Relaxed structures from a DFT study of a recoiling Si atom in Si2N2O; sinoite structure, axes c < b < a, bonded to 3 N and 1 O, 200-atom cell at 0 K, 15° from pointing at a bonded neighbour, on a line that passes 0.2 Å from the Si atom 3.1 Å ahead

They can include metastable forms, forms that only their symmetry keeps from distorting, and reference structures, such as a clean host or a free molecule. Many lattices were held, and may come from another functional. Learned potentials proposed many of the starting structures, and made any amorphous part.

A supercell after a recoil (80 N, 40 O and 80 Si atoms), relaxed in r2SCAN:
200
Lattice="8.8825 -5.4931 9.7056 -13.3237 2.7465 4.8528 0 -10.9861 -9.7056" pbc="T T T"
O -0.124 -9.817 -7.503
Si -1.697 -10.161 -7.266
N -2.068 -10.291 -5.593
N 1.84 -10.293 -5.591
N -2.734 -7.554 -5.582
O -0.229 -6.694 -5.273
O -0.107 -12.113 -5.078
O -4.609 -9.487 -5.118
Si -6.178 -9.12 -4.856
Si -1.763 -6.326 -4.864
Si -1.681 -11.796 -4.84
Si 1.467 -11.8 -4.833
Si -3.049 -9.086 -4.845
N -2.081 -11.665 -3.172
N 1.827 -11.663 -3.157
N -6.49 -8.952 -3.176
N -11.515 -8.928 -3.166
N -2.648 -8.924 -3.174
N 2.353 -8.906 -3.154
N -10.939 -6.173 -3.165
N -7.072 -6.192 -3.171
N -2.033 -6.163 -3.169
O 4.333 -12.545 -2.653
O -9.005 -9.751 -2.654
O -0.131 -9.835 -2.684
O -4.555 -7.066 -2.661
O -0.235 -4.086 -2.496
Si 2.763 -12.902 -2.41
Si -7.452 -10.163 -2.412
Si -1.703 -10.159 -2.423
Si 1.436 -10.156 -2.404
Si -11.874 -7.411 -2.41
Si -6.128 -7.433 -2.431
Si -2.981 -7.408 -2.414
Si -7.433 -4.677 -2.412
Si -1.764 -4.63 -2.395
N -6.515 -7.596 -0.767
N 1.933 -4.778 -0.763
N 2.39 -13.058 -0.737
N 6.263 -13.081 -0.738
N -7.059 -10.327 -0.746
N -2.046 -10.312 -0.748
N 1.808 -10.307 -0.728
N -2.586 -7.565 -0.745
N 2.435 -7.569 -0.715
N -11.002 -4.79 -0.733
N -7.049 -4.825 -0.745
N -2.124 -4.829 -0.73
N -2.627 -2.07 -0.744
O 4.315 -14.926 -0.252
O -0.132 -12.187 -0.272
O -4.541 -9.408 -0.266
O -0.081 -6.58 -0.308
O -4.581 -3.875 -0.261
O 4.343 -9.426 -0.23
O -8.994 -6.611 -0.171
O -0.104 -1.201 -0.248
Si -12.021 -3.549 -0.076
Si 2.747 -14.577 0.009
Si 5.885 -14.588 0.011
Si -1.7 -11.83 -0.002
Si 1.435 -11.831 0.008
Si -6.116 -9.095 -0.003
Si -2.97 -9.073 0.005
Si 2.77 -9.094 0.039
Si -10.581 -6.29 0.025
Si -7.394 -6.339 0.013
Si -1.66 -6.315 0.003
Si 1.499 -6.29 -0.028
Si -6.148 -3.567 0.005
Si -3.015 -3.57 0.02
Si -1.676 -0.848 0.01
N -6.849 -6.227 1.631
N -11.961 -3.285 1.636
N 2.382 -14.441 1.687
N 6.241 -14.427 1.687
N -7.098 -11.697 1.689
N -2.049 -11.683 1.679
N 1.791 -11.692 1.686
N 6.821 -11.691 1.694
N -6.453 -8.978 1.68
N -2.584 -8.936 1.672
N 2.392 -8.941 1.703
N -1.989 -6.178 1.689
N 1.814 -6.168 1.663
O -10.471 -3.383 1.707
N -6.469 -3.434 1.691
N -2.654 -3.425 1.693
N 2.468 -3.434 1.672
N -7.109 -0.697 1.679
N -2.07 -0.686 1.679
N -11.011 -0.641 1.663
O 4.296 -12.572 2.142
O -4.576 -12.534 2.186
O -0.111 -9.819 2.173
O -4.482 -7.134 2.201
O 4.306 -7.071 2.166
O -0.102 -4.261 2.187
O -4.603 -1.555 2.303
Si -3.01 -12.895 2.439
Si 2.736 -12.926 2.433
Si 5.857 -12.916 2.431
Si -7.426 -10.178 2.441
Si -1.673 -10.178 2.43
Si 1.447 -10.178 2.44
Si -6.042 -7.487 2.437
Si -2.913 -7.429 2.435
Si 2.736 -7.412 2.43
O -8.77 -4.752 2.356
Si -1.673 -4.642 2.433
Si 1.472 -4.644 2.409
Si -7.471 0.82 2.42
Si -10.338 -4.8 2.523
Si -7.193 -4.777 2.464
Si -6.19 -1.914 2.473
Si -3.015 -1.905 2.451
Si -12.005 -1.77 2.484
N -2.642 -13.056 4.113
N 2.381 -13.077 4.109
N -2.039 -10.318 4.105
N 1.786 -10.321 4.117
N 6.794 -10.294 4.114
N -6.475 -7.609 4.104
N -2.594 -7.572 4.113
N 2.366 -7.556 4.104
N 6.212 -7.56 4.117
N -6.893 -4.895 4.138
N -2.08 -4.801 4.101
N 1.817 -4.803 4.093
N -6.716 -2.088 4.115
N -2.576 -2.051 4.101
N 2.384 -2.06 4.111
N -10.859 0.692 4.105
N -7.191 0.665 4.113
O -0.129 -12.2 4.605
O -4.547 -9.44 4.614
O 4.278 -9.429 4.567
O -0.127 -6.638 4.581
O 4.312 -3.923 4.591
O -4.57 -3.738 4.6
Si 1.441 -6.308 4.849
Si -1.692 -11.83 4.866
Si 1.439 -11.841 4.862
Si -6.119 -9.109 4.875
Si -2.977 -9.082 4.856
Si 2.718 -9.073 4.855
Si 5.835 -9.07 4.857
Si -7.396 -6.367 4.87
Si -1.692 -6.308 4.854
Si 2.747 -3.574 4.858
Si -6.154 -3.549 4.885
Si -2.983 -3.539 4.857
Si -10.347 -0.82 4.852
Si -7.715 -0.842 4.868
Si -11.855 1.896 4.861
N -2.621 -8.917 6.527
N 2.373 -8.923 6.533
N 6.151 -8.93 6.539
N -2.06 -6.155 6.523
N 1.787 -6.169 6.528
N 6.822 -6.191 6.537
N -2.648 -3.413 6.536
N 2.392 -3.427 6.537
N -7.186 -0.71 6.534
N -7.087 -6.2 6.552
N -6.518 -3.441 6.552
O -4.577 -7.077 7.005
O -0.131 -4.293 7.038
O -4.612 -1.551 7.015
O -0.125 -9.823 7.078
O 4.289 -7.023 7.068
Si -1.703 -10.151 7.303
Si -6.141 -7.426 7.295
Si -3 -7.396 7.253
Si 2.721 -7.403 7.288
Si 5.855 -7.402 7.295
Si -7.454 -4.683 7.29
Si 1.436 -4.654 7.286
Si -1.702 -4.642 7.285
Si -6.183 -1.911 7.277
Si -3.039 -1.901 7.281
Si -10.563 0.836 7.292
N -2.67 -7.539 8.925
N 2.334 -7.56 8.958
N -2.081 -4.795 8.952
N 1.796 -4.813 8.96
N 6.835 -4.829 8.966
N -6.51 -2.073 8.961
N -2.675 -2.054 8.958
O -4.592 -3.942 9.439
O -0.168 -6.639 9.458
Si -1.742 -6.314 9.703
Si 1.405 -6.322 9.709
Si -6.156 -3.587 9.71
Si -3.03 -3.572 9.706
Si -7.445 -0.845 9.717
N -2.667 -3.418 11.384
O -0.142 -4.325 11.795
Si -1.705 -4.64 12.116
Si -6.139 -1.93 12.143

A supercell after a recoil (80 N, 40 O and 80 Si atoms), relaxed in r2SCAN:
200
Lattice="8.8825 -5.4931 9.7056 -13.3237 2.7465 4.8528 0 -10.9861 -9.7056" pbc="T T T"
O -0.088 -9.809 -7.514
Si -1.66 -10.153 -7.27
N -2.041 -10.304 -5.602
N 1.858 -10.274 -5.569
N -2.674 -7.557 -5.599
O -0.162 -6.699 -5.315
O -0.085 -12.138 -5.101
O -4.559 -9.448 -5.092
Si -1.68 -6.335 -4.879
Si -1.655 -11.812 -4.847
Si 1.483 -11.774 -4.816
Si -2.978 -9.073 -4.846
Si -6.096 -9.002 -4.842
N -2.036 -11.665 -3.178
N -11.47 -8.89 -3.159
N -6.494 -8.916 -3.18
N -2.614 -8.928 -3.176
N -10.9 -6.166 -3.177
N -7.05 -6.177 -3.174
N -1.995 -6.189 -3.192
N 1.844 -11.639 -3.149
N 2.448 -8.852 -3.111
O 4.351 -12.557 -2.669
O -8.987 -9.899 -2.7
O -0.091 -9.822 -2.7
O -4.54 -7.077 -2.724
O -0.002 -4.333 -2.715
Si 2.773 -12.872 -2.407
Si -7.415 -10.14 -2.407
Si -1.647 -10.149 -2.43
Si 1.509 -10.069 -2.426
Si -11.834 -7.371 -2.378
Si -6.101 -7.398 -2.419
Si -2.963 -7.4 -2.441
Si -7.409 -4.662 -2.414
Si -1.538 -4.675 -2.439
N -2.018 -10.297 -0.755
N -6.463 -7.579 -0.756
N -2.669 -7.551 -0.754
N -10.918 -4.809 -0.757
N -7.024 -4.829 -0.751
N -1.968 -4.833 -0.752
N 6.277 -13.067 -0.746
N 2.413 -13.035 -0.732
N -7.053 -10.318 -0.749
N 1.802 -10.275 -0.73
N 2.416 -7.504 -0.686
N -2.575 -2.083 -0.742
N 1.336 -4.773 -0.586
O -0.103 -12.185 -0.27
O -4.541 -9.467 -0.271
O 4.322 -9.425 -0.258
O -8.972 -6.667 -0.257
O -4.508 -3.939 -0.299
O 4.326 -14.915 -0.244
O -0.092 -1.143 -0.229
O -0.163 -6.886 -0.137
Si 2.758 -14.558 0
Si 5.898 -14.572 0.007
Si -1.661 -11.81 -0.006
Si 1.457 -11.79 -0.006
Si -6.096 -9.086 0.004
Si -2.977 -9.076 -0.01
Si 2.756 -9.032 -0.011
Si -1.688 -6.357 0.011
Si -7.408 -6.341 0.005
Si -11.941 -3.618 -0.036
Si -6.075 -3.601 -0.016
Si -2.935 -3.609 -0.017
Si -1.675 -0.831 0.011
Si 1.369 -6.386 0.082
Si -10.532 -6.273 0.096
N -6.949 -6.215 1.65
N -11.751 -3.575 1.612
N -10.999 -0.628 1.629
N 2.377 -14.421 1.679
N 6.268 -14.426 1.68
N -7.06 -11.688 1.682
N -2.018 -11.657 1.671
N 1.806 -11.663 1.681
N 6.828 -11.679 1.675
N -6.451 -8.958 1.678
N -2.602 -8.924 1.664
N 2.428 -8.921 1.693
N -2.062 -6.169 1.683
N -6.411 -3.461 1.669
N -2.629 -3.433 1.675
N 2.311 -3.417 1.724
N -7.07 -0.696 1.673
N -2.026 -0.684 1.685
N 1.776 -6.193 1.756
O -8.89 -4.553 1.977
O 4.32 -12.584 2.142
O -4.54 -12.531 2.2
O -0.092 -9.782 2.192
O -4.52 -7.099 2.21
O 4.334 -7.032 2.207
O -0.134 -4.305 2.244
O -4.542 -1.533 2.208
Si -2.965 -12.879 2.419
Si 2.75 -12.895 2.409
Si 5.889 -12.912 2.425
Si -7.411 -10.169 2.435
Si -1.658 -10.145 2.424
Si 1.475 -10.141 2.433
Si -6.083 -7.449 2.434
Si -2.954 -7.424 2.439
Si -7.365 -4.721 2.386
Si -1.708 -4.67 2.441
Si -11.654 -2.055 2.45
Si -6.104 -1.939 2.365
Si -2.967 -1.916 2.431
Si -7.439 0.819 2.402
Si 2.768 -7.414 2.455
Si 1.413 -4.703 2.516
Si -10.425 -4.292 2.512
O -10.079 -2.642 2.928
N -2.593 -13.02 4.097
N 2.408 -13.028 4.096
N -2.027 -10.295 4.097
N 1.838 -10.291 4.112
N 6.836 -10.309 4.09
N -6.484 -7.575 4.103
N -2.587 -7.569 4.107
N 2.424 -7.556 4.136
N 6.274 -7.57 4.114
N -7.054 -4.831 4.085
N -2.058 -4.823 4.114
N -6.475 -2.105 4.073
N -2.597 -2.065 4.105
N 2.417 -2.045 4.129
N -10.985 0.687 4.117
N -7.026 0.697 4.099
N 1.833 -4.804 4.161
O -0.093 -12.158 4.587
O -4.542 -9.413 4.601
O 4.351 -9.425 4.626
O -0.092 -6.648 4.625
O -4.541 -3.894 4.608
O 4.335 -3.923 4.588
Si -7.44 -6.346 4.845
Si -1.655 -11.791 4.86
Si 1.467 -11.793 4.859
Si -6.113 -9.082 4.861
Si -2.97 -9.073 4.861
Si 2.787 -9.071 4.876
Si 5.925 -9.088 4.877
Si -1.669 -6.33 4.868
Si 1.48 -6.333 4.894
Si -6.114 -3.643 4.865
Si -2.962 -3.574 4.864
Si 2.773 -3.558 4.888
Si -11.247 -0.748 4.929
Si -6.914 -0.75 4.891
Si -11.864 2.002 4.88
N -2.603 -8.927 6.527
N 2.425 -8.925 6.549
N 6.325 -8.944 6.54
N -7.07 -6.183 6.523
N -2.044 -6.181 6.534
N 6.877 -6.189 6.543
N -6.481 -3.451 6.532
N -2.596 -3.429 6.531
N -6.99 -0.693 6.541
N 1.859 -6.178 6.56
N 2.419 -3.416 6.558
O -0.088 -9.806 7.025
O -4.556 -7.078 6.984
O -0.092 -4.341 6.995
O -4.535 -1.6 7.013
O 4.374 -7.079 7.051
Si -1.659 -10.15 7.298
Si -6.12 -7.419 7.274
Si -2.988 -7.42 7.281
Si 2.801 -7.415 7.3
Si 5.945 -7.44 7.288
Si -7.434 -4.686 7.297
Si -1.661 -4.673 7.277
Si 1.474 -4.66 7.29
Si -6.078 -1.979 7.325
Si -2.951 -1.918 7.283
Si -10.565 0.852 7.313
N -2.645 -7.568 8.945
N -2.022 -4.801 8.945
N 2.421 -7.563 8.973
N 1.809 -4.81 8.971
N 6.836 -4.821 8.96
N -6.479 -2.083 8.973
N -2.618 -2.055 8.96
O -0.128 -6.68 9.441
O -4.538 -3.923 9.429
Si -1.713 -6.334 9.699
Si 1.436 -6.341 9.694
Si -6.102 -3.605 9.725
Si -2.968 -3.58 9.702
Si -7.422 -0.844 9.72
N -2.61 -3.406 11.381
O -0.13 -4.322 11.994
Si -1.72 -4.685 12.114
Si -6.106 -1.924 12.143
